Computed values

With r2SCAN, we obtain for an O atom (bonded to 1 In, 1 Ga and 1 Zn at 1.82 to 2.06 Å) in low-density a-InGaZnO₄ (ρ = 5.24 g/cm³) (pristine structure from quench run 5) (remark: such values missed their lab check; a learned potential made the glass) a quadrupole coupling C_Q of ¹⁷O of 4.74 MHz and a field-gradient asymmetry η of 0.49.
With r2SCAN, we obtain for an O atom (bonded to 2 In and 2 Ga; 2.84 Å from the defect) at an O vacancy holding one H (charge +1; as H on metal; the missing O was bonded to 3 In; nearest metals In at 2.1 Å, In at 2.1 Å, In at 2.1 Å, Ga at 3.5 Å and In at 3.8 Å) in amorphous 3:1:1 indium-gallium-zinc oxide (remark: such values missed their lab check; a learned potential made the glass) a quadrupole coupling C_Q of ¹⁷O of 4.29 MHz and a field-gradient asymmetry η of 0.58.
With LAK on r2SCAN geometries, we obtain for an O atom (bonded to 1 In and 2 Zn; to 1 In and 3 Zn without the defect; 3.54 Å from the defect) at interstitial H (charge -1; as a hydroxyl; nearest metals Zn at 2.4 Å, Zn at 2.5 Å, Zn at 2.6 Å, Zn at 2.6 Å and Zn at 2.7 Å) in amorphous In-Zn oxide (In:Zn = 1:3) (remark: such values missed their lab check; a learned potential made the glass; it may ionize in a larger cell; metals trap two of the electrons, and in HSE06 such forms are almost never as stable as charge +1) a quadrupole coupling C_Q of ¹⁷O of 2.16 MHz.
With HSE06 on r2SCAN geometries, we obtain for an O atom (bonded to 1 In, 1 Ga and 2 Zn; 3.15 Å from the defect) at interstitial H (charge -1; as a hydroxyl; nearest metals Zn at 2.4 Å, Zn at 2.5 Å, In at 2.5 Å, Zn at 2.5 Å and In at 2.9 Å) in amorphous 5:1:6 indium-gallium-zinc oxide (remark: such values missed their lab check; a learned potential made the glass; metals trap two of the electrons, and in HSE06 such forms are almost never as stable as charge +1; includes a lasting rearrangement of the glass) a quadrupole coupling C_Q of ¹⁷O of -2.39 MHz.